Calculated properties

| formula | case | method | remark | result |
|---|---|---|---|---|
| Mg substituting for Si at the (211) twin boundary in C11b WSi2 | solute concentration at the boundary of 1 atom/0.85 nm² | PBEsol | not checked against measurements | free-surface minus interface segregation energy per solute atom (Rice-Wang, negative = embrittling), with the solute at its as-cleaved surface site 0.62 eV |
| C substituting for Si at the coincidence interface of tetragonal MoSi2(110) with Ru(0001) | one solute atom per 1.24 nm², matched at 7:19 surface cells, rotated by 4.2°, Ru strained by 1.6% and 1.3% | r2SCAN | this method missed its lab check; an idealized interface, with no sites tried inside the Ru; the conductor would break within itself first | solute-induced change in the work of separation per solute atom in the Rice-Wang model, solute on the MoSi2 side after fracture (negative = embrittling) -0.03 eV; change in work of separation per unit area, solute on the MoSi2 fracture surface 0.00 J m⁻² |
| Zr-for-Cu substitution at the Σ5 (310)[001] STGB of θ-CuAl2 | solute concentration at the boundary of 1 atom/0.91 nm² | RPBE | not checked against measurements; a lower, rearranged form isn't counted; may depend strongly on the coverage | ΔW_sep per solute atom (Rice-Wang), solute at the most stable site of either fracture surface, negative for embrittlement 0.01 eV |
| substitutional S on the Sc site at the Al3Sc(111)/Ti(0001) coincidence interface | interfacial solute density of one atom per 0.87 nm², 1:4 surface cells in coincidence at 0°, titanium layer strained by -1.6% and -1.6% | PBEsol | the same calculation in r2SCAN missed its lab check; an idealized interface, with no sites tried inside the Ti; the conductor would break within itself first | change in ideal work of separation per segregant atom, Rice-Wang thermodynamic model, segregant on the Ti fracture surface (negative if embrittling) -0.87 eV |
| H_i at the Al3Sc(111)/w-AlN(000-1) (N-terminated) commensurate interface | area per solute 1.16 nm², supercell with 4:13 surface cells, rotation angle 13.9°, in-plane strains in AlN of 3.2% and 3.2% | r2SCAN | this method missed its lab check; an idealized interface, with no sites tried inside the AlN; on the faces it's nearly two separate defects; the conductor would break within itself first; the fracture surfaces are metastable | solute-induced change in the work of separation per solute atom in the Rice-Wang model, solute on the Al3Sc side after fracture (negative = embrittling) -0.39 eV; change in work of separation per unit area, solute on the Al3Sc fracture surface -0.05 J m⁻² |
| interstitial F at the metastable form of the coincidence interface of C54 TiSi2(001) with N-terminated TiN(111) | one solute in every 1.38 nm², 7:19 surface cells coincident, 4.2° twist, TiN lattice strained by -3.1% and -3.6%, axes ordered from a (shortest) to c (longest) | RPBE | the same calculation in r2SCAN missed its lab check; an idealized interface, with no sites tried inside the TiN; the clean interface may be only metastable; the fracture surfaces are metastable; the host has moments that may be an artifact; the conductor would break within itself first | solute-induced change in the work of separation per solute atom in the Rice-Wang model, solute on the TiSi2 side after fracture (negative = embrittling) -2.90 eV |
| Ta_Si substitutional defect at the coincidence-site-lattice interface of Si-terminated CoSi2(111) with β-phase Si3N4(0001) | area per solute 0.49 nm², supercell with 4:1 surface cells, rotation angle 0°, in-plane strains in Si3N4 of -1.2% and -1.2% | RPBE | the same calculation in r2SCAN missed its lab check; an idealized interface, with no sites tried inside the Si3N4; depends on the coverage, as the cell is narrow; the fracture surfaces are metastable; holds only for this coverage, as the guest rebuilds the face; includes a transfer of charge that parted faces wouldn't have | solute-induced change in the work of separation per solute atom in the Rice-Wang model, solute on the Si3N4 side after fracture (negative = embrittling) 0.33 eV |
| Al substituting for Si at the coincidence interface of Pnma NiSi(010) with Ta-terminated WC-type TaN(0001) | one solute atom per 1.42 nm², matched at 5:19 surface cells, rotated by 7.4°, TaN strained by 3.5% and -3% | RPBE | the same calculation in r2SCAN missed its lab check; an idealized interface, with no sites tried inside the TaN; the conductor would break within itself first | solute-induced change in the work of separation per solute atom in the Rice-Wang model, solute on the TaN side after fracture (negative = embrittling) 0.29 eV |
| Rh at the fcc Cu Σ5 (310)[001] symmetric tilt GB | solute concentration at the boundary of 1 atom/0.81 nm² | PBEsol | only its sign in r2SCAN was checked against measurements | ΔW_sep per solute atom (Rice-Wang), solute at the most stable site of either fracture surface, negative for embrittlement 0.29 eV |
| Pd at the Rh(111)/β-Si3N4(0001) coincidence interface | area per solute 1.56 nm², supercell with 25:3 surface cells, rotation angle 30°, in-plane strains in Si3N4 of 2% and 2% | PBEsol | the same calculation in r2SCAN missed its lab check; an idealized interface, with no sites tried inside the Si3N4; the fracture surfaces are metastable | change in ideal work of separation per segregant atom, Rice-Wang thermodynamic model, segregant on the Rh fracture surface (negative if embrittling) 0.08 eV |
| interstitial Cu at the Σ5 (210)[001] symmetric tilt grain boundary in rock-salt TiN | solute concentration at the boundary of 1 atom/0.80 nm² | PBEsol | not checked against measurements | ΔW_sep per solute atom (Rice-Wang), solute at the most stable site of either fracture surface, negative for embrittlement 0.34 eV |
| Zr at the Σ5 (001) twist grain boundary in bcc Mo | one solute atom per 0.99 nm² | PBEsol | only its sign in r2SCAN was checked against measurements | ΔW_sep per solute atom (Rice-Wang), solute at the most stable site of either fracture surface, negative for embrittlement -0.67 eV |